Simulation summary

formula, case, theory, remark, leading-edge position of the O K-edge XAS at σ_abs = 0.25 Mb [eV], "O K-edge XAS intensity-weighted average energy (IWAE, 528–548 eV) [eV]", O K-edge XANES peak energy (peak 1 of 2) [eV], absorption peak position E_peak at the O K edge (peak 2 of 2) [eV]
InGaZnO4 in the amorphous state, "mean spectrum of 8 random O atoms, defect-free, quenched sample 3, 1 eV broadening, energy scale calibrated to ZnO's measured peak", LAK with a full core hole on r²SCAN geometries, such values missed their lab check; a learned potential made the glass, 532.06, 538.54, 534.4, 537.9